DFT results

When MgRuAs (P-62m) is calculated with TM, the volume is 15.4 Å³/atom.
When AuAl (P-6m2, No. 187) is calculated with HSE12s, the volume is 18.6 Å³/atom.
We ran r2SCAN meta-GGA on Si3C (P3m1) (at 9 GPa) (remark: doubtful: the cell's symmetry or starting geometry may have kept it from a lower structure) and found that its volume is 13.0 Å³/atom.
We ran DFT-LDA on Ni2SnSb (P-6m2) and found that its density of states within about 0.2 eV of the Fermi level is 0.502 states/eV per atom and its mean Fermi velocity is 6.454 10⁵ m/s.
We ran DFT (PBEsol) on EuCuGe3 (I4mm, No. 107) and found that its bulk modulus is 80 GPa.
We ran DFT (PBEsol) on AgGa (R-3m) and found that its phonon-limited resistivity at 300 K is 8.8 μΩ cm.
We ran PBE0 on LaInCN2O2 (P3m1, No. 156) and found that its calculated band gap is 4.32 eV.
We ran r2SCAN meta-GGA on Na2H2SSe (Pm, No. 6) and found that its energy of formation is -0.76 eV/atom.